Calculated properties

Calculations on YPdAgSi2 in I-4m2 with r2SCAN meta-GGA yield an yttrium electric field gradient (Vzz) of 1.43 ×10²¹ V/m², a ηQ(Y) of 0.00, a palladium electric field gradient (Vzz) of -1.07 ×10²¹ V/m², a ηQ(Pd) of 0.00, a Pd quadrupolar coupling magnitude of 17.0 MHz and a highest pure quadrupole resonance frequency of palladium of 5.11 MHz.

Calculations on YRhTeO6 in P-31c with r2SCAN meta-GGA yield an yttrium electric field gradient (Vzz) of -3.54 ×10²¹ V/m², a ηQ(Y) of 0.00, a rhodium electric field gradient (Vzz) of -2.10 ×10²¹ V/m², a ηQ(Rh) of 0.00, a tellurium electric field gradient (Vzz) of 4.95 ×10²¹ V/m² and a ηQ(Te) of 0.00.

With r2SCAN+U, we obtain for Na6CoF8 in Fm-3m a sodium electric field gradient (Vzz) of 0.52 ×10²¹ V/m², a ηQ(Na) of 0.68, a Na quadrupolar coupling magnitude of 1.31 MHz, a highest pure quadrupole resonance frequency of sodium of 0.704 MHz, a cobalt electric field gradient (Vzz) of 9.99 ×10²¹ V/m² and a ηQ(Co) of 0.00.

With r2SCAN meta-GGA, we obtain for MgWPt6 in P4/mmm a magnesium electric field gradient (Vzz) of 0.34 ×10²¹ V/m², a ηQ(Mg) of 0.00, a Mg quadrupolar coupling magnitude of 1.62 MHz, a highest pure quadrupole resonance frequency of magnesium of 0.487 MHz, a tungsten electric field gradient (Vzz) of 2.35 ×10²¹ V/m² and a ηQ(W) of 0.00.

With r2SCAN meta-GGA, we obtain for CuGaAl4 in C2/m a copper electric field gradient (Vzz) of 0.69 ×10²¹ V/m², a ηQ(Cu) of 1, a Cu quadrupolar coupling magnitude of 3.69 MHz, a highest pure quadrupole resonance frequency of copper of 2.13 MHz, a gallium electric field gradient (Vzz) of -3.31 ×10²¹ V/m² and a ηQ(Ga) of 0.81.

With r2SCAN meta-GGA, we obtain for Hf4ZrN4 in I4/m a hafnium electric field gradient (Vzz) of 3.00 ×10²¹ V/m², a ηQ(Hf) of 0.86, a Hf quadrupolar coupling magnitude of 244 MHz, a highest pure quadrupole resonance frequency of hafnium of 48.2 MHz, a zirconium electric field gradient (Vzz) of 4.45 ×10²¹ V/m² and a ηQ(Zr) of 0.00.

Calculations on BaAcBS4 in P2_1/m with r2SCAN meta-GGA yield a barium electric field gradient (Vzz) of 6.48 ×10²¹ V/m², a ηQ(Ba) of 0.38, a Ba quadrupolar coupling magnitude of 37.0 MHz, a highest pure quadrupole resonance frequency of barium of 18.9 MHz, an actinium electric field gradient (Vzz) of -18.7 ×10²¹ V/m² and a ηQ(Ac) of 0.54.

With r2SCAN meta-GGA, we obtain for MgMnAlS4 in Imma a magnesium electric field gradient (Vzz) of 0.18 ×10²¹ V/m², a ηQ(Mg) of 0.08, a Mg quadrupolar coupling magnitude of 0.889 MHz, a highest pure quadrupole resonance frequency of magnesium of 0.266 MHz, a manganese electric field gradient (Vzz) of 1.67 ×10²¹ V/m² and a ηQ(Mn) of 0.36.

With r2SCAN meta-GGA, we obtain for KNaRuF6 in P-31c a potassium electric field gradient (Vzz) of -0.86 ×10²¹ V/m², a ηQ(K) of 0.33, a K quadrupolar coupling magnitude of 1.26 MHz, a highest pure quadrupole resonance frequency of potassium of 0.641 MHz, a sodium electric field gradient (Vzz) of 0.63 ×10²¹ V/m² and a ηQ(Na) of 0.04.

With r2SCAN meta-GGA, we obtain for TiPd3In in C2/m a titanium electric field gradient (Vzz) of 0.76 ×10²¹ V/m², a ηQ(Ti) of 0.54, a Ti quadrupolar coupling magnitude of 4.53 MHz, a highest pure quadrupole resonance frequency of titanium of 0.941 MHz, an indium electric field gradient (Vzz) of -4.19 ×10²¹ V/m² and a ηQ(In) of 0.64.

With r2SCAN meta-GGA, we obtain for BaMg2V2O8 in I4_1/acd a barium electric field gradient (Vzz) of -1.07 ×10²¹ V/m², a ηQ(Ba) of 0.00, a Ba quadrupolar coupling magnitude of 6.12 MHz, a highest pure quadrupole resonance frequency of barium of 3.06 MHz, a magnesium electric field gradient (Vzz) of -0.72 ×10²¹ V/m² and a ηQ(Mg) of 0.63.

With r2SCAN meta-GGA, we obtain for Ag2InAl2 in P4/mbm a silver electric field gradient (Vzz) of 6.74 ×10²¹ V/m², a ηQ(Ag) of 0.33, an indium electric field gradient (Vzz) of -15.0 ×10²¹ V/m², a ηQ(In) of 0.00, an In quadrupolar coupling magnitude of 279 MHz and a highest pure quadrupole resonance frequency of indium of 46.5 MHz.

Calculations on beta-trilithium nitride with r2SCAN meta-GGA yield a nitrogen electric field gradient (Vzz) of 1.04 ×10²¹ V/m², a ηQ(N) of 0.00, a N quadrupolar coupling magnitude of 0.514 MHz and a highest pure quadrupole resonance frequency of nitrogen of 0.386 MHz.

Calculations on Sc3Pd in Cmcm with r2SCAN meta-GGA yield a palladium electric field gradient (Vzz) of 11.4 ×10²¹ V/m², a ηQ(Pd) of 0.58, a Pd quadrupolar coupling magnitude of 182 MHz and a highest pure quadrupole resonance frequency of palladium of 51.6 MHz.

Calculations on Na3NiGa2O6 in C2/m with r2SCAN+U yield a nickel electric field gradient (Vzz) of 8.16 ×10²¹ V/m², a ηQ(Ni) of 0.22, a Ni quadrupolar coupling magnitude of 32.0 MHz, a highest pure quadrupole resonance frequency of nickel of 16.1 MHz, a gallium electric field gradient (Vzz) of -4.10 ×10²¹ V/m² and a ηQ(Ga) of 0.61.

Calculations on YV2Fe10 in Immm with r2SCAN meta-GGA yield an yttrium electric field gradient (Vzz) of 2.49 ×10²¹ V/m², a ηQ(Y) of 0.15, a vanadium electric field gradient (Vzz) of 3.25 ×10²¹ V/m², a ηQ(V) of 0.95, a V quadrupolar coupling magnitude of 4.09 MHz and a highest pure quadrupole resonance frequency of vanadium of 0.792 MHz.